DFT results

aluminum orthoniobate (space group No. 216) by PBEsol (remark: doubtful) => hole eff. mass (directional harmonic avg.) 2.331 mₑ
ordered GaP0.2As0.8 (space group No. 82) by HLE17 => hole eff. mass (directional harmonic avg.) 0.126 mₑ
B6As3PSb2 (space group No. 1) by r2SCAN => hole eff. mass (directional harmonic avg.) 0.231 mₑ, ω_max(Γ) of the simulation cell 726.5 1/cm, energy relative to the composition-weighted average of B3As2Sb and B3P2Sb in their Imm2 forms 2.742 meV/atom
I3F (space group No. 36) by SCAN+rVV10 => hole eff. mass (directional harmonic avg.) 1.620 mₑ
Ga4B2N4AsP (space group No. 8) by rSCAN => hole eff. mass (directional harmonic avg.) 0.316 mₑ
calcium zirconium trioxide (space group No. 148) by r2SCAN (remark: doubtful) => hole eff. mass (directional harmonic avg.) 2.517 mₑ
magnesium wolframate (space group No. 63) by PBEsol => hole eff. mass (directional harmonic avg.) 1.423 mₑ, Voigt–Reuss–Hill shear modulus 41.16 GPa, Young's modulus E in the Hill approximation 101.0 GPa, isotropic Poisson ratio (VRH) 0.227, longitudinal acoustic velocity (polycrystalline average) 4.526 km/s
BeAg2Br4 (space group No. 121) by r2SCAN => hole eff. mass (directional harmonic avg.) 0.991 mₑ, ω_max(Γ) of the simulation cell 470.1 1/cm
NaLiZnSe2 (space group No. 156) by TASK => hole eff. mass (directional harmonic avg.) 0.738 mₑ
Sr2ZnPbS4 (space group P2/m) by mBEEF => hole eff. mass (directional harmonic avg.) 0.686 mₑ
Sb2S2Te (space group No. 166) by optB86b-vdW (remark: doubtful) => hole eff. mass (directional harmonic avg.) 0.477 mₑ
ordered HgAs1.25P0.75 (space group No. 1) by PBEsol (remark: doubtful) => hole eff. mass (directional harmonic avg.) 0.481 mₑ
Zr3S5Te (space group No. 157) by rVV10 => hole eff. mass (directional harmonic avg.) 0.576 mₑ, Voigt–Reuss–Hill shear modulus 20.76 GPa, Young's modulus E in the Hill approximation 51.37 GPa, single-crystal elastic constant C11 112.5 GPa, single-crystal elastic constant C12 23.47 GPa, single-crystal elastic constant C13 9.33 GPa
Li2CdCl2Br2 (space group No. 65) by PBEsol (remark: doubtful) => hole eff. mass (directional harmonic avg.) 0.700 mₑ
ordered BeMgSe0.5Te1.5 (space group No. 160) by r2SCAN => hole eff. mass (directional harmonic avg.) 0.468 mₑ
Sb3GaP4 (space group No. 156) by r2SCAN+D4+SOC (remark: doubtful: the gap is so narrow that the bands may be inverted) => hole eff. mass (directional harmonic avg.) 0.548 mₑ